{"formula": "fluorine at the Σ7 (21-30)[0001] symmetric tilt grain boundary in hcp ruthenium", "case": "substitutional at a Ru site 0.6 Å from the GB plane, one solute per 0.61 nm²", "xc": "r2SCAN meta-GGA", "remark": "this method missed its lab check", "energy of the segregated solute minus that of the solute on a substitutional site in bulk Ru [eV]": -2.15}